First-principles data

At the GGA-PBE level, the cesium manganese telluride CsMn3Te4 (P2) shows a largest atomic moment of 3.69 μB, a magnetisation of 0.15 T, a size of the spin polarisation at Fermi level of 100 % and a lead of parallel spins over the best other order of -292 meV per magnetic atom. According to r2SCAN+U+rVV10, the potassium iron fluoride KFe2F6 (P-31c) has a formation energy of -2.70 eV per atom. At the r²SCAN level, Zn2MnPCl3 (Pmm2) shows a density of 3.36 g/cm³, an energy above competing phases of 69 meV/atom and a cohesive energy of 2.94 eV/atom. According to r2SCAN+U+rVV10, V3HBr5 (Cmcm) has a density of 4.24 g/cm³ and an energy above competing phases of 101 meV/atom. According to GGA-PBE, the barium lanthanum copper telluride BaLaCuTe3 (Cmcm) has a density of 5.89 g/cm³, an energy above competing phases of -7 meV/atom and a cohesive energy of 4.13 eV/atom. At the r²SCAN level, MgSbO2Cl (P2_1/c) (non-spin-polarized) shows a density of 4.16 g/cm³ and a cohesive energy of 4.21 eV/atom. According to r²SCAN, MnFeSiN3 (C2) has a formation energy of -0.72 eV per atom. According to r²SCAN, the lithium magnesium cobalt germanide LiMg2Co5Ge2 (R-3m) has a magnetic moment of 0.00 μB per atom. At the r²SCAN level, the lithium titanium vanadium oxide Li3Ti2V2O8 (C2/m) shows a volume of 9.6 Å³ per atom. At the GGA-PBE level, Sc2B3C5 (Amm2) shows a magnetic moment of 0.00 μB per atom. According to r2SCAN+rVV10, the radium manganese oxide Ra2MnO4 (Imm2) has a density of 8.71 g/cm³, an energy above competing phases of 39 meV/atom and a cohesive energy of 5.19 eV/atom. At the r²SCAN level, Cs2AuO2I (Cmcm) shows a formation energy of -1.11 eV per atom. According to HSE, the gallium molybdenum oxide GaMoO3 (R-3) has a volume of 10.5 Å³ per atom. According to r2SCAN+rVV10, Sr3CTe (Pm-3m) has a formation energy of -0.54 eV per atom. At the r²SCAN level, the rubidium indium hydride RbInH4 (I4_1/a) shows a formation energy of -0.13 eV per atom. According to r²SCAN, the strontium manganese zinc germanide Sr5Mn5Zn4Ge10 (I-4) has a computed band gap of 0.00 eV. According to r2SCAN+U, the cobalt iron technetium oxide CoFe2TcO6 (R3) has an energy above competing phases of 23 meV/atom. According to r²SCAN, the scandium rhodium palladium antimonide ScRhPdSb (F-43m) has a volume of 17.1 Å³ per atom. According to HSEsol, the silver magnesium aluminum sulfide Ag3Mg8Al3S14 (C2/m) has a volume of 17.1 Å³ per atom. According to r2SCAN+rVV10, PbB2O3F2 (Iba2) has a magnetic moment of 0.00 μB per atom. According to r²SCAN, Mn3Co3B2C (P-6) has a magnetic moment of 1.40 μB per atom. At the HSE level, CdTcI2Cl4 (P-1) shows a computed band gap of 0.80 eV. At the r²SCAN level, the barium bismuth oxide BaBi2O6 (P-31m) shows a volume of 17.5 Å³ per atom. At the r2SCAN+D4 level, P2IBrCl6 (Cm) shows a magnetic moment of 0.00 μB per atom.